| crystal | symmetry | system | functional | result |
|---|---|---|---|---|
| Ba2As | No. 62 | - | DFT (PBEsol) | density of states N(E) averaged over approximately EF ± 0.4 eV 0.836 states/eV per atom |
| YScAl2N4 | P2/m | neutral Al-on-Y antisite, 32-atom cell | r2SCAN meta-GGA | mean radial shift ⟨Δr⟩ of the defect's first neighbours (negative if inward) -0.160 Å; maximum host-atom displacement Δr_max 0.173 Å |
| In3Al2Sb5 | R3m | Sn substituting for Al (site 2 of 2), 1 in 8 | HSE06 hybrid DFT | substitution energy E_sub 1.09 eV |
| HfZr4N5 | I4/mmm | - | PET-OMat-S (machine-learned potential) | E_f -1.81 eV per atom |